| Formula | Space group | Case | Method | Remark | d<sub>min</sub>(O-Ti) [Å] | d<sub>min</sub>(O-Ta) [Å] | d<sub>min</sub>(O-N) [Å] | Distance from O to the nearest ideal Ti lattice site (vacant) [Å] |
|---|---|---|---|---|---|---|---|---|
| TiTaN2 | I41/amd | O trapped at a vacancy of Ti, O next to 1 Ti and 2 Ta and 3 N | DFT-r2SCAN | the real crystal is probably full of vacancies, unlike this ideal one | 1.95 | 2.00 | 2.16 | 1.19 |